DFT results

Formula & Space group & System & Theory & Remark & Ionization potential (IP) [eV] & lab value \\
\hline
Hf2 S2 Se1 Te1 & - & two-dimensional structure & r2SCAN & - & 5.84 & - \\
TiSnO4 & Pmn21 & (100) surface, 4.6 Å film & PBEsol & - & 6.07 & - \\
BiSbI6 & R3 & sheet, 1 layer & PBE+D3 & - & 6.20 & - \\
Ga2 Li1 Na1 Te4 & I$\bar{4}$ & (100) slab, film 16.9 angstroms in thickness & HSE06@PBE & - & 5.81 & - \\
Hf1 O4 Ti1 & I$\bar{4}$m2 & (100) slab, film 7.8 angstroms in thickness & PBEsol & - & 6.86 & - \\
Br1 I1 K1 Rb1 & P4/mmm & (110) slab, film 14.1 angstroms in thickness & PBEsol & - & 5.80 & - \\
wurtzite CdSe & P6$_3$mc & (11$\bar{2}$0) slab, film 6.5 angstroms in thickness & HSE06@PBE & - & 6.38 & CdSe (wurtzite, P63mc): ionisation energy = 6.62 eV (photothreshold) \\
Bi3SbTe6 & Cm & sheet, 2 layers & r2SCAN+D4 & doubtful & 5.03 & - \\
Hg1 Se3 Zn2 & Imm2 & (100) slab, film 8.2 angstroms in thickness & HSE06@PBE & - & 6.18 & - \\
Cd4 S3 Te1 & R$\bar{3}$m & (11$\bar{2}$0) slab, film 3.9 angstroms in thickness & PBEsol & - & 5.24 & - \\
2H-GaS & - & two-dimensional structure, layer count 2 & revPBE+D3(BJ) & - & 5.92 & GaS (P63/mmc): ionisation energy = 6.5 eV \\
Al1 Sb1 & - & (110)-oriented film, film thickness ~13 Å & HSE06 & - & 5.26 & - \\
Hf2 Se6 Ti1 & C2/m & two-dimensional structure, layer count 2 & optB88-vdW & - & 5.62 & - \\
Al1 Ga1 O3 & R$\bar{3}$ & (0001) slab, film 4.4 angstroms in thickness & PBEsol & - & 5.94 & - \\
bulk Janus 3R-MoSSe & - & two-dimensional structure, layer count 2 & LDA & doubtful & 4.51 & - \\
Cd1 S1 & P6$_3$/mmc & (11$\bar{2}$0) slab, film 11.5 angstroms in thickness & HSEsol & - & 6.83 & Cd1 S1 (P63mc): ionisation energy = 7.21 eV \\
rutile GeO2 & P42/mnm & (100) surface, 15.6 Å film & LDA & - & 8.50 & - \\
BN & P-6m2 & sheet, 1 layer & PBE & - & 5.82 & - \\
Al1 N1 & - & (11$\bar{2}$0)-oriented film, thickness of about 8 Å, with substitution of the outermost Al by In & revTPSS & - & 4.83 & - \\
anatase (TiO$_2$) & - & (110) slab, film 8.0 angstroms in thickness & HSE06 & - & 7.95 & TiO2 (anatase, I41/amd): ionisation energy = 7.3 eV (valence band maximum relative to vacuum) \\
2H-WTe$_2$ & - & two-dimensional structure, 1L nanosheet & revTPSS & - & 4.76 & - \\
1T-HfS2 & P-3m1 & sheet, 1 layer & vdW-DF2 & - & 6.79 & - \\
Al4 As3 Sb1 & Cm & (010) slab, film 10.3 angstroms in thickness & HSE06@PBE & - & 5.53 & - \\
Na3SbS4 & I-43m & (001) surface, 17.8 Å film & PBEsol & - & 6.13 & - \\
Ga3As2Sb & P3m1 & (11-20) surface, 8.3 Å film & LAK & - & 5.01 & - \\
Ag2 Na1 S4 Sb1 & I$\bar{4}$2m & (100) slab, film 9.1 angstroms in thickness & HSE06@PBE & - & 6.06 & - \\
Cd1 Cs2 F4 & I4/mmm & (001) slab, film 7.4 angstroms in thickness & vdW-DF-cx & - & 5.49 & - \\
Br1 Cs1 I5 Rb1 Si1 & Imm2 & (010) slab, film 11.9 angstroms in thickness & LDA & - & 5.72 & - \\
Bi1 Sb1 Se3 & Cc & (010) slab, film 11.2 angstroms in thickness & PBE & - & 4.66 & - \\
Hg1 Mg1 Se2 & P3m1 & (11$\bar{2}$0) slab, film 8.5 angstroms in thickness & PBE+D3 & - & 5.76 & - \\
Hf3 S5 Se1 & Cm & two-dimensional structure, 1L nanosheet & optB88-vdW & - & 6.36 & - \\
monoclinic ZrO$_2$ & - & (001) slab, film 8.0 angstroms in thickness & LDA & - & 7.47 & - \\